Simulation summary

Calculations on pseudomorphic V on Ir(100) with rev-vdW-DF2 (remark: the same calculation in r2SCAN+rVV10 missed its lab check on wetting; the program warned about an electronic state) yield a −E_ads per atom for the first monolayer, relative to free atoms (positive = bound) of 5.98 eV. With one-shot HSE06 on r2SCAN+rVV10 orbitals and geometries, we obtain for a freestanding (11-20)-oriented α-Al2O3 (corundum structure, R-3c) film 6 cation layers thick (indexed in a 4.8 × 4.8 × 13.0 Å basis, double-sided H2O adsorption, 2 per side per 36 Å² cell) (remark: not checked against measurements) an energy with respect to the bulk α phase (corundum, R-3c) and gas-phase H2O at 0 K of 89.1 meV per cation. Calculations on bis(ethylcyclopentadienyl)ruthenium adsorbed on a full inhibitor layer of isopropanol (bound by iPrOH → C3H7O* + ½ H2; 3.8 per nm²), less one molecule per cell, on clean (0001) facet of Ru (surface cell area 1.57 nm², p = 10 Pa) with transition-state theory on optB88-vdW//r2SCAN+rVV10 (remark: not checked against measurements; with estimated vibrations) yield a log10 of the fractional coverage of physisorbed or chemisorbed intact molecules in equilibrium with the gas at 250 °C, not counting reactions of -4.9. With transition-state theory on rev-vdW-DF2//r2SCAN+rVV10, we obtain for the reaction RuO4 → RuO3* + O* at a full inhibitor layer of 1,3-dimethylimidazol-2-ylidene (bound by IMe → C5H7N2* + ½ H2; 3.4 per nm²), less one molecule per cell, on bare TiN(100) (1.78 nm² cell, gas at 10 Pa) (remark: not checked against measurements; from a constrained structure, not a true saddle; its electronic state is in doubt; other bonds change too; with estimated vibrations) a log10(r_net / s⁻¹) per site at 150 °C, competing reactions neglected of 4.3, a log10(r_net / s⁻¹) per site at 250 °C, competing reactions neglected of 4.3 and a log10(r_net / s⁻¹) per site at 350 °C, competing reactions neglected of 4.2. Calculations on the gas-phase ion-pair formation e⁻ + MgEt(OH) → MgEt⁺ + OH⁻ + e⁻ with B2GP-PLYP-D3(BJ)//ωB97X-D3(BJ) (remark: not checked against measurements) yield a thermochemical threshold at 0 K of 9.34 eV. Calculations on an O atom (bonded to 4 Zn at 1.91 to 2.01 Å) in amorphous In-Zn-O with In:Zn = 1:2 (quenched structure 2, no defects) with LAK on r2SCAN geometries (remark: such values missed their lab check; a learned potential made the glass) yield a ¹⁷O quadrupole coupling constant (C_Q) of 1.79 MHz. Calculations on the gas-phase dissociation BEt2Cl → BEtCl + C2H5 with CCSD(T)//ωB97X-D3(BJ) (remark: not checked against measurements) yield a bond dissociation energy at 0 K of 4.33 eV. With LAK on r2SCAN geometries, we obtain for F-43m InAs containing 5.6×10²⁰ cm⁻³ of Zn_In defects (3.12% of In sites) (periodic dopant array, charge state q = 0, cell fixed to the undoped r2SCAN+rVV10 lattice, no SOC) (remark: the same calculation in HSE06 missed its lab check) a shift of the absorption onset to higher energy on adding as many holes to the rigid bands of the undoped host of 0.353 eV, an optical effective mass of the undoped host at the same hole concentration in the rigid-band approximation of 0.490 m_0 and an unscreened free-carrier plasma energy from rigid emptying of the undoped host's valence bands to the same hole concentration of 1.25 eV.